First-principles data

C<sub>11</sub>H<sub>12</sub>N<sub>4</sub> (space group P-1, No. 2) by r²SCAN+rVV10 -> nearest neighbours (H–N) 1.02 Å, nearest neighbours (C–H) 1.08 Å, nearest neighbours (C–N) 1.29 Å, nearest neighbours (C–C) 1.38 Å
CsRbSiS3 (space group C2/m) by r²SCAN+rVV10 -> nearest neighbours (Si–S) 2.07 Å, nearest neighbours (Rb–S) 3.28 Å, nearest neighbours (Cs–S) 3.46 Å